Simulation summary

- As4 Hg1 Mg1 Si2 in I-4, tetragonal, (110) slab: r²SCAN surface energy per unit area 0.6 J/m^2
- Al1 As4 In3 in P-43m, cubic: Boltzmann equation in r2SCAN r2SCAN BTE coherent share of κ<sub>lat</sub> at 300 K 0.84 %, ratio of maximum to minimum directional lattice thermal conductivity at 300 K from the Boltzmann transport equation with the r2SCAN functional 1.00, lattice thermal conductivity along the least conductive direction at 300 K (BTE, r2SCAN) 17.45 W/m-K, mean relative spectral width of the phonon modes at 300 K from Boltzmann transport theory at the r²SCAN level 0.58 %, average lattice thermal conductivity at 300 K (r2SCAN) 17.45 W/m-K
- Si2 Te1 in Cmcm, orthorhombic, temperature: 300: Boltzmann equation in the hybrid HSE06+D3 average fractional linewidth Γ/ω at T = 300 K from the HSE06 phonon BTE 0.95 %, relative weight of the Wigner coherence term in κ<sub>lat</sub> at 300 K (BTE with the HSE06 hybrid functional) 0.59 %
- NdGaO3 in Pnma, gap: HSE06, wavelength: 589, thickness: 500: an independent-particle absorption spectrum (r2SCAN, shifted to HSE06's gap) (remark: 4f levels left out) theoretical absorption onset relative to the band gap 0.11 eV, index of refraction n for 589 nm light 2.07, Δn at 589 nm 0.035
- Ga2S in P-3m1: isotropic Eliashberg theory in r2SCAN superconducting T<sub>c</sub> within the isotropic approximation to Eliashberg theory 6.7 K
- Al2 Ge2 O7 in C2/c, monoclinic: harmonic phonons in HSE06 (as a correction to r2SCAN's) mean phonon wavenumber at the HSE06 level 465 cm-1, harmonic ZPVE at the HSE06 level 86.5 meV per atom, minimum phonon frequency over cell-doubling q-points from HSE06 (negative values denote imaginary frequencies) 70 cm-1, HSE06 maximum phonon frequency ω<sub>max</sub> 1045 cm-1, HSE06 rms displacement of O along one axis at 0 K 0.0559 Å, average force constant of oxygen (HSE06) 324 N/m
- Ir1 O6 Sr3 in P2<sub>1</sub>/c, monoclinic: HSE06, on the structure from r2SCAN high-frequency relative permittivity 4.59
- Mg3Sb2 in P-3m1, temperature: 300: r2SCAN+rVV10 c-axis lattice thermal conductivity at 300 K from the Boltzmann transport equation with r2SCAN 1.60 W/m-K [experiment: thermal conductivity 1.4 W/(m K) (300 K)]